{"compound": "N at the O site near the SiO2-on-Al0.25Ga0.75N polar-face interfaces", "system": "5.5 Å into the amorphous SiO2 from interface 2, the N face, (000-1), of Al0.25Ga0.75N against SiO2, at a site bonded to 2 Si", "method": "DFT (r2SCAN)", "remark": "one site in one model; shallow levels aren't counted; its depth differs with its charge", "stable charge with the Fermi level at the VBM of Al0.25Ga0.75N [e]": 2, "stable charge with the Fermi level at the CBM of Al0.25Ga0.75N [e]": -1}